crystalline W(C5H4tBu)2H2, hypothetical P-1 molecular crystal with 2 formula units in the primitive cell, packing taken from the Mo analog
functional: rev-vdW-DF2
remark: this method missed its lab check on differences between like compounds; this functional's sublimation energies depend on the pseudopotentials
sublimation enthalpy at 298 K: 116.9 kJ/mol

RhSi [Pnma], one Br atom captured by the Rh monovacancy, 6 Si and 1 Rh around the Br atom, energy to form the vacancy counted, Br2 gas as the Br source, removed Rh placed in a pure Rh reservoir
functional: r2SCAN+rVV10 on rescaled r2SCAN geometries
remark: not checked against measurements
solution energy (without zero-point energy): 5.03 eV
solution energy (with zero-point energy from r2SCAN): 5.05 eV

reaction TaH3(cyclo[CCHCHCHCH])(Cp)* → TaH3(Cp)* + cyclo[CCHCHCHCH]* on N-terminated ε-TaN(10-11)
functional: harmonic transition-state theory on r2SCAN+rVV10//rev-vdW-DF2
remark: the same calculation in rev-vdW-DF2 missed its lab check on barriers; an adsorbate's ring lies on the surface, and has nearly left its metal; the saddle has no imaginary mode on a rigid slab; the barrier may be too low, as DFT didn't follow the whole path
log10 of the forward rate constant in s⁻¹ (200 °C): -1.6
log10 of the forward rate constant in s⁻¹ (300 °C): 1.2
log10 of the forward rate constant in s⁻¹ (400 °C): 3.1

clean silver (111) surface, ordered monolayer of the alkyne C10H18 (R-C≡CH → RCC* + ½ H2, R = octyl), Γ = 5.56 molecules nm⁻², 2/cell
functional: optB88-vdW on rev-vdW-DF2 geometries
remark: not checked against measurements; noisy by about 0.05 eV
work function of the uncoated surface: 4.79 eV